First-principles data

## Cd2 Mg1 S1 Se2 in Cmc2<sub>1</sub>
r2SCAN results
electronic permittivity by r2SCAN: 5.24

## MgGeP2 in I-42d
r2SCAN results
electronic permittivity by r2SCAN: 8.39

## In2 Se3 Zr1 in P2<sub>1</sub>/m
r2SCAN results
electronic permittivity by r2SCAN: 14.26

## Mo1 O4 Zn1 in P2/c
r2SCAN results
electronic permittivity by r2SCAN: 5.39